Formula	Case	Functional	Remark	Zero-field splitting D (spin-spin part only) [MHz]	Size of the zero-field splitting E (spin-spin part only) [MHz]
c-indium oxide	N atom occupying an O lattice site adjacent to a N atom occupying an O lattice site, charge state +2, total spin 1, approximate point group C2	PBEsol on HSE06 geometries	such values missed their lab check; not corrected for spin contamination	16413	154